{"formula": "amorphous HfO2 with 6.7 F atoms/nm²", "case": "surface Hf atom (bonded to 3 O and 3 F, and to O of the adsorbate; 2.7 Å below the adsorbate-free surface's top heavy atom) beside intact adsorbed acetic acid, coverage = 0.84/nm2", "xc": "HSE06 ΔSCF on r2SCAN+rVV10 geometries", "remark": "its lab check passed, but had no case like this; one small patch, and a learned potential made the glass; the surface is metastable, as it has a lower form; its calibration, in a metal, may not carry over; at best metastable, as a reacted form is lower; a bond of the surface opens; less sure for a transition metal in a compound", "Hf 4f7/2 BE (vs. E_vac of the adsorbate-free surface, one-point calibration to experiment) [eV]": 22.60}